DFT results

La₅Si₂Te₂ (No. 64) by DFT-r2SCAN → volume 30.3 Å³/atom
Sc₄RuAl₃ (No. 123) by r2SCAN with the coupling to phonons → Sommerfeld coefficient γ in r2SCAN, with any correction for spin-orbit coupling 7.77 mJ/(mol K²)
BaZnSn (No. 194) by r2SCAN, with independent particles → film's extinction coefficient k at 193 nm 1.95, film's refractive index n at 193 nm 0.94
Li₂Sr₃Nb₄O₁₃ (No. 139) by r2SCAN, for the best-conducting or the mean polarisation → energy of the lowest plasmon for the best-conducting or the mean polarisation 1.78 eV
MgMo₂O₄ (No. 227), temperature: 300, mass of: Mg, mass: 40.1 by Boltzmann equation in r2SCAN+U, with Mg's mass set to 40.1 → mean width of the phonons, as a share of their frequency, at 300 K by the Boltzmann equation in r2SCAN+U, with one element's mass changed 0.80 %, share of the lattice thermal conductivity that is tunnelling between modes at 300 K by the Boltzmann equation in r2SCAN+U, with one element's mass changed 1.00 %, share of the heat-carrying phonons' scattering that is by four-phonon collisions at 300 K by the Boltzmann equation in r2SCAN+U, with one element's mass changed 18.0 %, free path beyond which half of the heat is carried at 300 K by the Boltzmann equation in r2SCAN+U, with one element's mass changed 182.7 nm
Li2Ni12Si7 (P-6), (11-21) surface, no spin by DFT-r2SCAN → surface energy 1.78 J/m2
Tl₂Cu₂SnTe₄ (No. 42) by r2SCAN+rVV10 → net moment 0.00 μB/atom
Ta₂ZnGa₂Al₃ (No. 115) by HSE06, intrinsic part, bands filled at 300 K → spin Hall conductivity in HSE06 -298 ħ/e S/cm, spin Hall conductivity in HSE06 with the spin along its own flow 70 ħ/e S/cm